crystal	symmetry	theory	result
Ca2LaTaO6	Pc, no. 7	DFT-r2SCAN	elastic constant (C46) -5.4 GPa
TaO(PO4)	Cc	DFT-r2SCAN	elastic constant (C44) 31.0 GPa; elastic constant (C55) 111 GPa; elastic constant (C66) 65.7 GPa; elastic constant (C15) -75.5 GPa; elastic constant (C25) -0.4 GPa; elastic constant (C35) 0.2 GPa
Cu2ZnSiTe2S2	C2, no. 5	DFT-r2SCAN	elastic constant (C44) 43.0 GPa; elastic constant (C55) 30.3 GPa; elastic constant (C66) 45.2 GPa; elastic constant (C15) -13.0 GPa; elastic constant (C25) 2.3 GPa; elastic constant (C35) 10.7 GPa
Mn4P6ON12	I-43m, no. 217	r²SCAN and HSE06	elastic constant (C11) 232 GPa; elastic constant (C12) 122 GPa; elastic constant (C44) 90.2 GPa
SrSn3Se4	Pm, no. 6	r²SCAN+rVV10 and r²SCAN	elastic constant (C44) 14.2 GPa; elastic constant (C55) 12.2 GPa; elastic constant (C66) 43.0 GPa; elastic constant (C15) 4.6 GPa; elastic constant (C25) -1.0 GPa; elastic constant (C35) 7.5 GPa
Rb3VO(CO3)(O2)2	Cm	DFT-r2SCAN	elastic constant (C44) 16.0 GPa; elastic constant (C55) 14.5 GPa; elastic constant (C66) 6.7 GPa; elastic constant (C15) 1.3 GPa; elastic constant (C25) 0.3 GPa; elastic constant (C35) -0.1 GPa
AlCr2VO6	R3, no. 146	r²SCAN+U and HSE06	elastic constant (C15) 8.9 GPa
Mg2SiSe4	I-42m, no. 121	r²SCAN+rVV10 and r²SCAN	elastic constant (C11) 51.4 GPa; elastic constant (C12) 20.4 GPa; elastic constant (C13) 30.1 GPa; elastic constant (C33) 38.0 GPa; elastic constant (C44) 21.9 GPa; elastic constant (C66) 13.3 GPa